DFT results

BiAgSr (I4$_1$md) by PET-OMat-S (machine-learned potential) (remark: without LO-TO splitting) -> highest optical phonon frequency at Γ 139 1/cm
Al$_5$In$_2$Sb$_7$ (R3m), constrained to the In$_2$Ga$_5$Sb$_7$ lattice by MACE-MPA-0 (machine-learned potential) (remark: without LO-TO splitting) -> highest optical phonon frequency at Γ 285 1/cm
Tl$_2$Ba$_2$O$_5$ (Ima2), (001) biaxial strain, ε = +2.4% by GGA-PBEsol (remark: without LO-TO splitting) -> highest optical phonon frequency at Γ 538 1/cm
In$_3$MgBa$_2$ (Cm), at a pressure of 1.5 GPa by r²SCAN (remark: without LO-TO splitting) -> highest optical phonon frequency at Γ 225 1/cm